Compound  Space group  Case  Theory  Result
CaAg5Mg  I-4m2  -  LDA  formation energy from the elements -0.24 eV per atom
CdZn3O4  R3m  -  PBEsol  polycrystalline shear modulus in the Voigt-Reuss-Hill approximation 30.22 GPa; E_VRH 84.15 GPa; stiffness matrix element C11 178.4 GPa; stiffness matrix element C12 101.8 GPa; stiffness matrix element C13 97.39 GPa; stiffness matrix element C33 228.3 GPa
CsBeBrCl2  Cc  uniaxially strained by -1.2% along [100]  r2SCAN  static dielectric constant 5.3
AlGa3N3As  Cm  -  LDA  DOS within ~0.2 eV of EF 0.077 states/eV per atom
Li2Pb2S3  C2/m  -  rVV10  electron effective mass m* 0.29 m_e
Zn3HgW2O8  P1  uniaxial ε_[001] = +2.4%, ε⊥ = 0  r2SCAN  static dielectric constant 18.7
YAg2Zn2  I4/mmm  (110)-plane biaxial strain: +1.2%  PBEsol  average volume per atom 18.9 Å3/atom
InAl3Sb4  P-43m  under 2 GPa pressure  HSE06  calculated lowest direct band-gap energy E_dir 1.495 eV